Relaxed structures from a DFT study of the reaction Ga-O + NH3 → Ga-NH2 + H-O of one molecule with one Ga-O bond in amorphous InGaZnO4

They can include metastable forms, forms that only their symmetry keeps from distorting, and reference structures, such as a clean host or a free molecule. Many lattices were held, and may come from another functional. Learned potentials proposed many of the starting structures, and made any amorphous part.

A cell of the film with the gas or its products, at a minimum along the reaction's path (15 Ga, 3 H, 15 In, 1 N, 60 O and 15 Zn atoms), relaxed in r2SCAN+rVV10:
109
Lattice="11.1948 -0.2622 -0.1347 -0.2633 10.8024 -0.077 -0.1299 -0.0784 10.6733" pbc="T T T"
O 5.324 0.553 0.143
O -0.095 10.175 0.064
O 10.111 1.905 0.273
O 7.202 2.809 0.295
O 3.921 2.914 0.304
O 1.289 4.054 0.319
O 7.926 10.168 0.26
N 2.702 -0.061 0.395
O 3.948 6.177 0.39
O 9.629 7.651 0.352
H 3.176 10.053 0.427
H 1.562 10.232 0.518
Ga 0.207 7.297 0.619
Ga 3.37 7.894 0.626
Zn 8.347 1.247 0.731
Zn 0.587 1.276 0.834
Ga 5.714 6.041 0.818
Zn 6.38 9.042 0.772
Ga 9.556 9.44 0.779
Zn 8.422 6.301 0.888
Zn 2.944 4.662 1.041
In 10.55 3.905 1.087
O 1.746 7.943 1.465
O 4.649 8.826 1.591
In 3.873 1.209 1.677
O 6.839 7.291 1.75
O 5.654 4.584 1.859
O 8.641 4.729 1.959
O -0.096 6.136 2.037
Ga 7.245 3.48 2.08
O 9.686 9.984 2.531
O 8.451 1.909 2.554
O 1.024 1.255 2.729
O 2.604 4.751 2.942
O 11.027 3.307 3.036
O 3.107 10.486 2.972
Zn 10.268 1.299 3.084
In 1.616 6.708 3.29
O 3.443 2.342 3.417
O 6.13 2.675 3.399
Ga 4.379 9.117 3.445
Ga 1.614 3.087 3.477
Zn 9.901 5.336 3.617
Ga 7.012 7.067 3.594
Zn 1.261 10.324 3.566
In 4.672 4.187 3.69
O 8.846 7.161 3.821
Ga 9.829 8.728 3.861
O 3.311 7.688 4.109
O 0.464 8.62 4.108
O 6.259 5.61 4.429
O 5.878 8.252 4.411
O 5.119 10.637 4.412
In 7.768 2.149 4.569
Ga 3.945 0.951 4.659
O 8.905 4.188 4.89
O 0.499 5.885 4.888
O 9.821 1.547 4.972
O 1.353 3.02 5.345
O 2.373 0.062 5.438
Zn 10.555 3.275 5.454
O 3.749 4.805 5.453
O 9.414 9.538 5.46
In 4.336 6.886 5.815
Zn 0.561 7.629 5.918
O 7.655 0.55 5.974
In 6.132 9.699 6.005
In 7.452 5.113 6.072
O 4.154 1.909 6.221
O 6.696 3.114 6.224
In 1.753 4.838 6.369
Ga 9.572 0.455 6.474
O 10.094 6.94 6.721
Ga 2.587 9.723 6.739
O 2.338 6.764 6.836
Ga 9.012 8.363 6.832
O 4.248 8.906 6.813
In 2.119 1.734 6.907
O 7.211 8.138 6.995
In 4.74 3.76 7.07
O 5.495 5.798 7.23
O 0.115 1.104 7.31
O 1.018 8.979 7.399
Ga 7.026 1.715 7.473
O -0.086 4.193 7.464
O 8.833 1.737 7.91
O 2.754 3.59 7.92
O 8.094 5.433 7.968
O 6.376 0.067 8.124
O 9.26 9.75 8.088
O 2.997 0.155 8.24
In 10.165 5.577 8.283
Zn 6.538 6.86 8.511
Zn 1.916 7.474 8.548
O 5.956 2.901 8.65
In 0.155 10.413 8.697
In 10.509 2.451 8.874
Zn 7.517 9.747 8.934
In 4.498 9.909 8.969
Zn 7.605 4.104 9.446
O 6.056 8.509 9.544
O 0.454 6.784 9.564
O 3.124 8.47 9.611
O 1.022 1.568 9.65
Zn 2.251 3.08 9.682
O 9.586 4.232 9.821
H 2.581 0.146 10.079
O 6.838 5.76 10.195
Ga 5.422 2.234 10.275

A cell of the film with the gas or its products, at a minimum along the reaction's path (15 Ga, 3 H, 15 In, 1 N, 60 O and 15 Zn atoms), relaxed in r2SCAN+rVV10:
109
Lattice="11.1948 -0.2622 -0.1347 -0.2633 10.8024 -0.077 -0.1299 -0.0784 10.6733" pbc="T T T"
O 5.369 0.515 0.148
O -0.185 10.164 0.094
O 10.04 1.914 0.273
O 3.868 2.822 0.339
O 7.173 2.79 0.323
O 1.265 4.117 0.292
O 7.887 10.132 0.283
N 2.345 10.708 0.322
O 9.597 7.598 0.39
O 3.908 6.189 0.464
Ga 0.186 7.27 0.662
Ga 3.355 7.919 0.723
Zn 8.296 1.212 0.752
Zn 6.357 9.006 0.799
Ga 9.495 9.38 0.821
H 1.533 10.274 0.771
Zn 0.44 1.232 0.888
Ga 5.678 6.012 0.854
Zn 8.387 6.249 0.912
In 10.542 3.887 1.109
Zn 2.945 4.607 1.066
O 1.71 7.936 1.521
In 3.917 0.998 1.668
O 4.657 8.821 1.663
O 6.814 7.25 1.789
O 5.614 4.534 1.869
O 8.622 4.691 1.996
Ga 7.222 3.446 2.111
O -0.119 6.108 2.083
O 8.43 1.861 2.58
O 9.632 9.928 2.57
O 0.983 1.172 2.751
O 11.029 3.242 3.036
O 2.584 4.684 2.964
O 3.067 10.395 3.038
Zn 10.238 1.252 3.124
In 1.599 6.645 3.324
O 3.436 2.247 3.371
O 6.124 2.64 3.435
Ga 1.613 3.003 3.481
Ga 4.362 9.055 3.513
Zn 9.872 5.311 3.647
Ga 6.983 7.014 3.63
Zn 1.222 10.264 3.614
In 4.639 4.118 3.707
O 8.815 7.117 3.873
Ga 9.802 8.681 3.902
O 3.29 7.62 4.143
O 0.433 8.564 4.155
O 6.253 5.537 4.442
O 5.107 10.589 4.437
O 5.849 8.181 4.486
In 7.762 2.12 4.601
Ga 3.921 0.9 4.663
O 8.9 4.15 4.919
O 0.483 5.837 4.928
O 9.815 1.517 5.008
O 1.348 2.977 5.355
O 2.346 0.023 5.469
Zn 10.557 3.248 5.468
O 3.734 4.766 5.474
O 9.402 9.511 5.493
In 4.317 6.845 5.856
O 7.644 0.519 5.998
Zn 0.552 7.588 5.961
In 6.118 9.67 6.043
In 7.443 5.076 6.098
O 4.138 1.879 6.209
O 6.687 3.081 6.255
In 1.745 4.796 6.398
Ga 9.56 0.427 6.512
O 10.077 6.912 6.747
O 4.226 8.872 6.849
Ga 2.568 9.695 6.775
In 2.11 1.695 6.921
O 2.325 6.721 6.893
Ga 9 8.337 6.863
In 4.729 3.717 7.084
O 7.2 8.122 7.053
O 5.48 5.758 7.256
O 0.104 1.083 7.358
O 1.005 8.947 7.448
Ga 7.014 1.684 7.502
O -0.1 4.174 7.492
O 8.818 1.717 7.931
O 2.744 3.544 7.939
O 8.076 5.407 7.995
O 6.368 0.032 8.139
O 9.24 9.732 8.112
O 2.987 0.134 8.26
In 10.152 5.564 8.318
Zn 6.512 6.826 8.54
Zn 1.914 7.453 8.599
O 5.931 2.864 8.676
In 0.128 10.383 8.74
In 10.486 2.445 8.892
Zn 7.493 9.694 8.957
In 4.486 9.911 8.995
Zn 7.583 4.078 9.473
O 0.425 6.8 9.597
O 6.013 8.475 9.573
O 0.978 1.561 9.718
Zn 2.22 3.073 9.705
O 3.09 8.487 9.692
O 9.561 4.232 9.853
O 6.797 5.728 10.224
H 2.152 0.475 10.34
Ga 5.387 2.224 10.31
H 2.609 9.833 10.462

A cell of the film with the gas or its products, at a minimum along the reaction's path (15 Ga, 3 H, 15 In, 1 N, 60 O and 15 Zn atoms), relaxed in r2SCAN+rVV10:
109
Lattice="11.1948 -0.2622 -0.1347 -0.2633 10.8024 -0.077 -0.1299 -0.0784 10.6733" pbc="T T T"
O -0.178 10.155 -0.011
O 5.209 0.495 0.144
O 1.216 4.217 0.167
O 10.097 1.913 0.279
O 7.136 2.771 0.338
O 3.82 2.882 0.34
O 7.957 10.19 0.264
N 2.451 10.273 0.312
O 9.556 7.608 0.418
H 1.47 10.035 0.5
Ga 0.148 7.263 0.648
Ga 3.194 8.373 0.586
Zn 6.619 8.82 0.679
Zn 0.513 1.182 0.792
Zn 8.33 1.263 0.761
Ga 5.556 6.053 0.824
Zn 8.331 6.204 0.814
O 3.816 6.533 0.815
Ga 9.551 9.409 0.795
Zn 2.738 4.946 0.987
In 10.523 3.896 1.082
H 4.807 10.077 1.129
In 3.401 1.123 1.541
O 1.631 7.983 1.515
O 4.819 9.134 1.495
O 6.795 7.211 1.733
O 5.596 4.562 1.821
O 8.618 4.705 1.964
Ga 7.207 3.481 2.106
O -0.087 6.082 2.056
O 9.767 9.995 2.528
O 1.129 1.207 2.625
O 8.415 1.883 2.589
O 2.552 4.76 2.917
O 11.029 3.208 2.993
O 3.131 10.443 2.986
Zn 10.265 1.281 3.086
In 1.667 6.752 3.3
O 3.43 2.341 3.353
O 6.172 2.835 3.533
Ga 1.625 3.1 3.476
Ga 4.496 9.212 3.483
In 4.609 4.228 3.639
Zn 9.904 5.361 3.606
Ga 7.048 7.113 3.58
Zn 1.287 10.273 3.568
O 8.885 7.157 3.77
Ga 9.855 8.725 3.856
O 3.485 7.687 4.04
O 0.489 8.592 4.138
O 6.166 8.58 4.13
O 6.146 5.799 4.505
O 5.369 -0.06 4.564
Ga 3.918 1.011 4.627
In 7.78 2.169 4.615
O 8.891 4.232 4.897
O 0.513 5.869 4.859
O 9.836 1.552 4.986
O 1.328 3.008 5.337
O 2.356 0.078 5.424
O 3.721 4.777 5.441
O 9.435 9.537 5.441
Zn 10.537 3.294 5.457
In 4.302 6.837 5.842
Zn 0.541 7.595 5.935
O 7.68 0.571 6.005
In 6.171 9.706 5.974
In 7.414 5.159 6.07
O 4.118 1.935 6.212
O 6.723 3.14 6.303
In 1.734 4.817 6.369
Ga 9.576 0.444 6.488
O 10.07 6.915 6.711
O 4.269 8.88 6.706
Ga 2.608 9.708 6.695
O 2.306 6.749 6.814
O 7.187 8.026 6.821
Ga 8.982 8.34 6.785
In 2.114 1.726 6.913
In 4.729 3.74 7.083
O 0.108 1.129 7.334
O 5.441 5.764 7.266
O 1.034 8.968 7.379
Ga 7.019 1.72 7.519
O -0.121 4.202 7.476
O 2.727 3.593 7.918
O 8.818 1.691 7.994
O 8.046 5.449 7.988
O 9.256 9.735 8.024
O 6.365 0.051 8.101
O 3.001 0.11 8.215
In 10.12 5.58 8.303
Zn 6.513 6.863 8.481
Zn 1.901 7.457 8.55
O 5.888 2.846 8.71
In 0.18 10.406 8.666
In 10.51 2.463 8.887
Zn 7.572 9.866 8.932
In 4.509 9.888 8.956
Zn 7.508 4.086 9.44
O 3.376 8.209 9.445
O 6.189 8.535 9.463
O 0.382 6.876 9.557
O 1.038 1.563 9.679
Zn 2.245 3.099 9.693
O 9.5 4.241 9.837
H 2.343 10.507 10.009
O 6.672 5.728 10.183
Ga 5.336 2.197 10.363

A cell of the film after the reaction (15 Ga, 3 H, 15 In, 1 N, 60 O and 15 Zn atoms), relaxed in r2SCAN+rVV10:
109
Lattice="11.1948 -0.2622 -0.1347 -0.2633 10.8024 -0.077 -0.1299 -0.0784 10.6733" pbc="T T T"
O -0.183 10.154 -0.013
O 5.217 0.476 0.141
O 1.209 4.214 0.162
O 10.096 1.911 0.279
O 7.134 2.764 0.341
O 3.827 2.859 0.338
O 7.957 10.188 0.269
N 2.449 10.272 0.308
O 9.554 7.604 0.425
H 1.467 10.036 0.488
Ga 3.193 8.381 0.589
Ga 0.147 7.262 0.651
Zn 6.616 8.816 0.678
Zn 0.51 1.179 0.788
Zn 8.331 1.259 0.769
Ga 5.551 6.051 0.826
Zn 8.324 6.199 0.805
O 3.813 6.54 0.823
Ga 9.549 9.405 0.797
Zn 2.696 4.989 0.986
In 10.515 3.891 1.085
H 4.817 10.084 1.111
In 3.396 1.119 1.544
O 1.629 7.984 1.518
O 4.819 9.141 1.49
O 6.794 7.206 1.73
O 5.595 4.56 1.821
O 8.617 4.704 1.962
Ga 7.202 3.482 2.105
O -0.081 6.076 2.056
O 9.775 9.995 2.528
O 1.132 1.206 2.62
O 8.418 1.887 2.593
O 2.55 4.764 2.916
O 11.03 3.207 2.994
O 3.128 10.442 2.986
Zn 10.268 1.279 3.089
In 1.67 6.76 3.308
O 3.428 2.342 3.356
O 6.172 2.84 3.537
Ga 1.627 3.105 3.479
Ga 4.5 9.218 3.477
In 4.605 4.231 3.635
Zn 9.905 5.367 3.604
Ga 7.047 7.117 3.578
Zn 1.285 10.276 3.569
O 8.885 7.158 3.77
Ga 9.856 8.725 3.858
O 3.494 7.687 4.038
O 0.489 8.593 4.142
O 6.179 8.597 4.112
O 6.14 5.811 4.508
O 5.362 -0.059 4.569
Ga 3.913 1.014 4.63
In 7.784 2.179 4.617
O 8.89 4.239 4.897
O 0.514 5.869 4.862
O 9.839 1.558 4.988
O 1.329 3.009 5.339
O 2.353 0.081 5.425
O 3.721 4.776 5.441
O 9.433 9.538 5.441
Zn 10.539 3.302 5.451
In 4.305 6.834 5.842
Zn 0.541 7.595 5.94
O 7.68 0.574 6
In 6.176 9.705 5.966
In 7.413 5.168 6.071
O 4.116 1.935 6.216
O 6.726 3.146 6.307
In 1.736 4.817 6.374
Ga 9.575 0.446 6.486
O 10.07 6.917 6.715
O 4.272 8.878 6.705
Ga 2.611 9.71 6.692
O 2.307 6.75 6.815
O 7.184 8.013 6.802
Ga 8.977 8.338 6.783
In 2.114 1.726 6.922
In 4.729 3.738 7.086
O 0.107 1.126 7.335
O 5.44 5.761 7.27
O 1.039 8.968 7.38
Ga 7.021 1.718 7.515
O -0.122 4.203 7.478
O 2.727 3.592 7.925
O 8.819 1.687 7.996
O 8.047 5.452 7.991
O 9.252 9.732 8.023
O 6.369 0.048 8.097
O 3.009 0.108 8.215
In 10.121 5.58 8.307
Zn 6.515 6.859 8.483
Zn 1.904 7.459 8.551
O 5.891 2.84 8.711
In 0.175 10.4 8.664
In 10.511 2.462 8.886
In 4.514 9.877 8.948
Zn 7.576 9.875 8.939
Zn 7.504 4.08 9.437
O 3.381 8.203 9.448
O 6.199 8.532 9.459
O 0.384 6.875 9.56
O 1.038 1.561 9.676
Zn 2.255 3.092 9.706
O 9.496 4.239 9.838
H 2.349 10.507 10.004
O 6.664 5.72 10.183
Ga 5.34 2.18 10.36

A cell of the film after the gas was taken out (15 Ga, 15 In, 60 O and 15 Zn atoms), relaxed in r2SCAN+rVV10:
105
Lattice="11.1948 -0.2622 -0.1347 -0.2633 10.8024 -0.077 -0.1299 -0.0784 10.6733" pbc="T T T"
O 0.069 10.093 0.05
O 4.971 0.564 0.106
O 1.23 4.284 0.209
O 7.994 10.121 0.236
O 10.121 1.829 0.272
O 3.909 6.335 0.348
O 7.102 2.706 0.354
O 3.787 2.936 0.386
O 9.662 7.621 0.439
Ga 0.213 7.189 0.638
Zn 8.337 1.214 0.745
Ga 3.318 8.109 0.698
Ga 9.668 9.435 0.719
Zn 0.576 1.147 0.781
Ga 5.659 6.138 0.841
Zn 6.478 8.974 0.755
Zn 8.427 6.242 0.868
Zn 2.9 4.813 0.99
In 10.55 3.836 1.091
O 1.723 7.783 1.518
In 3.498 1.107 1.585
O 4.82 8.61 1.636
O 5.629 4.621 1.831
O 6.943 7.252 1.768
O 8.643 4.66 1.945
Ga 7.209 3.463 2.094
O -0.132 6.047 2.099
O 1.412 1.253 2.481
O 9.872 10.046 2.496
O 3.005 10.126 2.504
O 8.412 1.858 2.579
O 2.612 4.712 2.916
Zn 10.228 1.247 3.09
O -0.109 3.331 3.112
In 1.619 6.655 3.328
O 3.559 2.304 3.409
Ga 1.707 3.037 3.443
Ga 4.362 9.079 3.394
O 6.191 2.792 3.526
Zn 1.353 10.212 3.456
Zn 9.833 5.417 3.592
Ga 7.03 7.112 3.613
In 4.69 4.246 3.673
O 8.868 7.225 3.832
Ga 9.867 8.784 3.867
O 0.472 8.595 4.127
O 3.292 7.692 4.157
O 5.015 10.61 4.32
O 6.313 5.639 4.445
O 5.878 8.272 4.444
In 7.83 2.211 4.628
Ga 4.081 1.106 4.727
O 8.962 4.216 4.89
O 0.508 5.833 4.918
O 9.85 1.534 5.013
O 2.477 0.112 5.262
O 1.418 3.016 5.316
Zn 10.619 3.283 5.411
O 3.774 4.812 5.457
O 9.395 9.565 5.461
In 4.33 6.907 5.85
Zn 0.517 7.57 5.931
O 7.609 0.575 5.984
In 6.093 9.732 6.001
In 7.503 5.152 6.088
O 4.243 1.911 6.336
O 6.746 3.164 6.311
In 1.778 4.833 6.406
Ga 9.574 0.45 6.544
Ga 2.561 9.725 6.579
O 10.029 6.902 6.704
O 4.225 8.94 6.812
In 2.137 1.753 6.893
O 2.379 6.733 6.928
Ga 9.052 8.399 6.868
In 4.777 3.82 7.112
O 7.233 8.254 7.096
O 5.513 5.848 7.238
O 1.014 8.963 7.265
O 0.14 1.129 7.362
Ga 6.99 1.721 7.523
O -0.076 4.17 7.466
O 8.81 1.712 7.934
O 2.776 3.596 7.919
O 8.076 5.453 8.007
O 2.865 0.128 8.119
O 9.33 9.787 8.112
O 6.31 0.088 8.164
In 10.151 5.539 8.298
Zn 6.527 6.893 8.546
Zn 1.913 7.533 8.586
O 5.905 2.917 8.73
In 0.388 10.413 8.717
In 10.518 2.401 8.87
Zn 7.485 9.722 8.873
In 4.364 9.967 8.988
Zn 7.542 4.093 9.472
O 0.402 6.826 9.536
O 5.945 8.541 9.55
O 1.105 1.592 9.705
Zn 2.204 3.186 9.685
O 2.833 8.759 9.745
O 9.531 4.163 9.823
O 6.794 5.769 10.217
Ga 5.283 2.247 10.348

A cell of the film with the gas or its products, at a minimum along the reaction's path (15 Ga, 3 H, 15 In, 1 N, 60 O and 15 Zn atoms), relaxed in r2SCAN+rVV10:
109
Lattice="10.7623 0.0658 0.0979 0.0632 10.8061 0.1781 0.0955 0.1814 10.9394" pbc="T T T"
In 1.411 4.718 0.103
In 9.992 1.947 0.226
Ga 6.167 9.474 0.223
O 2.869 10.696 0.306
O 3.566 2.47 0.444
O 7.606 8.38 0.413
O 8.601 0.419 0.721
O 6.337 2.415 0.828
In 3.777 6.717 0.883
O 10.779 6.307 1.029
O 0.073 8.931 0.965
Ga 4.143 0.835 1.053
Ga 9.26 5.135 1.244
O 10.55 3.649 1.369
O 5.717 5.759 1.515
O 5.626 10.582 1.594
O 2.759 4.893 1.686
O 0.2 0.915 1.872
Zn 7.068 7.335 1.942
In 1.674 10.077 1.913
O 2.707 8.162 2.15
Zn 3.343 3.063 2.415
O 8.083 3.962 2.44
O 3.172 1.014 2.646
Ga 6.828 2.619 2.57
O 8.721 6.463 2.592
Zn 10.485 7.569 2.643
H 4.968 8.7 2.745
In 9.21 10.75 2.894
N 5.452 7.862 3.068
Zn 5.327 5.123 3.248
O 7.665 9.313 3.245
In 0.054 2.587 3.281
H 4.692 7.211 3.316
O 5.201 3.132 3.381
Zn 1.986 5.242 3.482
Zn 6.213 10.566 3.496
O 7.436 1.229 3.606
O 1.92 3.306 3.89
Ga 8.422 5.169 3.916
H 5.862 8.072 3.993
O 10.085 9.065 4.05
O 3.762 5.794 4.103
O 0.908 6.718 4.069
Zn 2.527 8.015 4.073
O 1.739 9.968 4.191
Ga 3.172 0.235 4.304
O 10.018 1.015 4.478
O 9.916 4.259 4.474
O 4.751 10.047 4.55
O 6.757 5.07 4.758
Ga 8.266 8.692 4.893
Zn 5.64 3.463 5.299
O 8.866 6.888 5.282
Ga 0.15 10.147 5.313
Zn 8.177 1.187 5.515
O 6.532 8.113 5.588
Ga 10.684 6.896 5.73
O 3.201 1.14 5.841
Zn 2.387 2.877 5.771
O 3.447 7.993 5.765
Zn 3.899 5.938 5.948
Ga 5.01 9.074 6.166
O 8.744 10.002 6.179
Zn 9.883 4.031 6.375
O 6.59 2.305 6.506
O 4.097 3.613 6.495
In 7.148 6.327 6.504
O 0.541 8.323 6.55
O 9.024 2.337 6.865
O 6.04 10.465 6.913
O 0.897 3.132 6.983
O 0.61 10.772 7.017
O 10.634 5.726 7.131
In 4.832 1.337 7.164
O 5.275 6.072 7.341
O 2.594 5.778 7.482
O 8.18 4.849 7.593
In 2.447 7.833 7.657
Ga 7.629 3.094 8.002
In 7.665 9.823 8.046
In 10.515 1.572 8.073
Ga 1.222 4.63 8.054
O 4.311 8.788 8.057
O 7.536 7.657 8.315
Ga 10.829 9.389 8.261
In 4.334 4.457 8.441
O 3.705 1.012 8.8
In 9.231 6.11 8.997
O 9.469 10.432 9.042
O 6.081 3.355 9.066
In 5.573 7.415 9.052
O 1.674 9.112 9.17
O 2.524 3.797 9.318
O 10.216 7.899 9.427
O 8.733 2.434 9.489
O 10.831 4.821 9.601
Zn 3.509 9.931 9.581
O 6.618 10.727 9.7
O 0.827 1.575 9.756
Ga 2.632 1.967 9.936
O 4.856 5.737 10.054
O 2.325 6.804 10.347
Zn 7.268 1.465 10.43
Ga 0.818 7.833 10.638
O 8.228 5.42 10.727
O 4.834 8.545 10.719
In 6.344 4.51 10.929
Zn 9.258 9.651 10.904

A cell of the film with the gas or its products, at a minimum along the reaction's path (15 Ga, 3 H, 15 In, 1 N, 60 O and 15 Zn atoms), relaxed in r2SCAN+rVV10:
109
Lattice="10.7623 0.0658 0.0979 0.0632 10.8061 0.1781 0.0955 0.1814 10.9394" pbc="T T T"
In 9.914 1.927 0.243
O 7.766 8.255 0.321
O 2.993 10.819 0.331
O 3.413 2.634 0.437
Ga 6.154 9.112 0.568
O 8.595 0.354 0.804
O 0.051 6.219 0.887
In 3.802 6.63 0.859
O 6.042 2.142 0.953
O 0.149 8.907 0.982
Ga 4.251 1.104 1.06
Ga 9.352 5.057 1.218
O 10.588 3.606 1.376
Zn 7.183 6.729 1.424
O 5.637 5.399 1.482
O 2.698 4.942 1.707
O 5.445 10.5 1.79
O 0.19 0.902 1.906
In 1.742 10.099 1.873
O 2.831 8.208 2.113
H 4.852 9.861 2.244
N 5.875 7.97 2.281
O 8.058 3.876 2.358
Zn 3.336 3.166 2.478
Ga 6.715 2.66 2.63
O 8.797 6.349 2.574
Zn 10.476 7.562 2.637
O 3.231 1.105 2.656
H 4.935 7.922 2.679
H 6.46 8.432 2.985
In 9.228 10.773 2.988
In 0.062 2.55 3.321
Zn 5.324 5.343 3.339
O 5.139 3.238 3.447
Zn 1.943 5.275 3.482
O 7.649 9.518 3.477
O 7.435 1.37 3.731
O 1.886 3.355 3.912
Ga 8.404 5.094 3.877
Zn 6.255 10.731 3.921
Zn 2.671 7.954 4.014
O 3.703 5.945 4.09
O 0.885 6.736 4.064
O 10.07 9.041 4.092
O 1.761 9.967 4.134
Ga 3.178 0.235 4.276
O 9.8 4.116 4.537
O 4.696 9.927 4.488
O 10.044 0.991 4.587
O 6.765 5.061 4.754
Ga 8.246 8.689 5.009
Zn 5.678 3.467 5.33
O 8.851 6.868 5.287
Ga 0.22 10.061 5.308
O 6.511 8.084 5.622
Zn 8.254 1.175 5.669
Zn 2.432 2.897 5.746
Ga 10.667 6.875 5.729
O 3.249 1.154 5.798
O 3.39 8.031 5.805
Zn 3.87 6.006 5.941
Ga 5.001 9.039 6.172
O 8.738 9.976 6.322
Zn 9.778 3.98 6.449
O 6.653 2.307 6.532
O 4.116 3.595 6.498
In 7.146 6.301 6.506
O 0.517 8.288 6.566
O 0.904 3.14 6.921
O 6.028 10.48 6.92
O 0.726 10.675 7.006
O 10.554 5.689 7.123
In 4.835 1.382 7.184
O 9.05 2.269 7.169
O 5.249 6.059 7.312
O 2.537 5.785 7.454
O 8.1 4.809 7.684
In 2.438 7.853 7.701
In 10.768 1.517 7.995
Ga 1.15 4.645 8.032
Ga 7.571 3.054 8.138
O 4.326 8.785 8.06
In 7.607 9.813 8.181
O 7.539 7.619 8.327
Ga 10.798 9.356 8.28
In 4.248 4.487 8.42
O 3.596 1.005 8.731
O 5.89 3.214 9.031
In 9.168 6.124 9.046
In 5.567 7.385 9.034
O 9.485 10.466 9.084
O 1.676 9.13 9.217
O 2.443 3.772 9.254
O 10.249 7.869 9.414
O 10.753 4.784 9.605
Zn 3.612 9.935 9.633
O 0.777 1.571 9.796
O 8.353 2.643 9.89
Ga 2.606 1.947 9.954
O 4.925 5.672 10.024
O 6.511 10.486 9.951
O 2.347 6.745 10.288
Zn 7.206 1.221 10.557
Ga 0.864 7.81 10.625
O 4.775 8.454 10.687
O 8.131 5.498 10.838
In 6.331 4.261 10.859
Zn 9.313 9.628 10.939
In 1.529 4.845 11.005

A cell of the film with the gas or its products, at a minimum along the reaction's path (15 Ga, 3 H, 15 In, 1 N, 60 O and 15 Zn atoms), relaxed in r2SCAN+rVV10:
109
Lattice="10.7623 0.0658 0.0979 0.0632 10.8061 0.1781 0.0955 0.1814 10.9394" pbc="T T T"
In 9.844 1.96 0.211
In 1.509 4.671 0.156
O 7.561 8.436 0.217
O 2.749 10.638 0.384
In 6.413 4.72 0.52
O 8.453 0.381 0.615
O 3.428 2.381 0.623
O 6.307 2.658 0.781
O 0.197 6.219 0.981
In 3.733 6.882 1.047
O 10.738 8.99 1.063
Ga 3.986 0.732 1.2
Ga 9.387 5.224 1.27
O 10.472 3.634 1.404
O 5.614 10.651 1.534
O 2.85 4.955 1.739
O 0.054 0.871 1.861
O 5.72 6.356 1.853
Zn 7.341 7.537 1.893
In 1.538 10.06 2.024
O 2.517 8.132 2.219
O 7.807 4.34 2.31
Ga 6.868 2.735 2.521
Zn 3.376 3.06 2.514
O 8.882 6.559 2.594
Zn 10.606 7.626 2.711
O 3.121 0.872 2.827
In 9.032 10.695 2.767
O 7.41 9.098 3.144
O 5.244 3.312 3.35
Zn 5.64 9.797 3.317
O 8.095 1.686 3.354
In 10.758 2.572 3.373
Zn 1.956 5.246 3.508
Zn 5.295 5.428 3.486
O 1.89 3.307 3.884
Ga 8.39 5.313 3.933
H 6.729 1.028 4.018
O 9.849 9.137 3.953
O 0.859 6.7 4.13
H 5.109 1.317 4.21
O 3.653 5.957 4.246
Zn 2.683 7.908 4.215
O 1.571 9.832 4.244
N 5.833 0.604 4.261
O 9.796 4.209 4.384
O 4.222 9.318 4.488
Ga 3.089 10.801 4.64
O 10.217 1.04 4.676
O 6.745 5.092 4.827
Ga 8.1 8.659 4.863
H 5.888 0.249 5.241
Zn 5.701 3.448 5.322
O 8.776 6.85 5.262
Zn 8.407 1.354 5.458
Ga 10.795 10.122 5.453
O 6.396 8.048 5.598
Zn 2.515 2.798 5.728
O 3.431 1.115 5.793
Ga 10.607 6.847 5.76
O 8.505 10.115 6.022
Zn 3.794 5.814 6.12
Zn 10.09 3.938 6.243
O 3.151 7.826 6.183
Ga 4.807 8.839 6.302
O 6.746 2.215 6.371
O 4.163 3.64 6.513
In 7.069 6.326 6.575
O 10.808 8.455 6.558
O 5.783 10.364 6.901
O 9.153 2.419 6.952
O 1.025 3.039 6.964
O 0.731 10.678 7.04
O 10.637 5.618 7.125
In 4.938 1.392 7.378
O 5.237 6.048 7.536
O 8.025 4.885 7.741
O 2.612 5.573 7.685
In 7.583 9.852 7.926
In 10.621 1.47 8.036
Ga 7.656 3.074 7.959
Ga 1.236 4.451 8.141
In 2.601 7.553 8.197
Ga 10.862 9.3 8.238
O 7.576 7.704 8.284
O 4.399 8.66 8.27
In 4.418 4.376 8.614
O 3.562 0.958 8.825
O 5.922 2.883 8.809
O 9.447 10.381 8.913
In 9.285 6.061 8.96
In 5.75 7.38 9.258
O 1.656 9.103 9.258
O 10.294 7.817 9.424
O 8.626 2.512 9.532
O 2.567 3.701 9.454
Zn 3.517 9.92 9.633
O 6.545 10.819 9.573
O 10.87 4.785 9.669
O 0.738 1.583 9.802
Ga 2.557 1.865 10.056
Zn 7.013 1.669 10.307
O 5.021 5.672 10.265
O 2.401 6.822 10.346
Ga 0.818 7.832 10.701
O 8.315 5.653 10.789
O 4.833 8.591 10.821
Zn 9.249 9.703 10.775
Ga 6.256 9.782 11.068
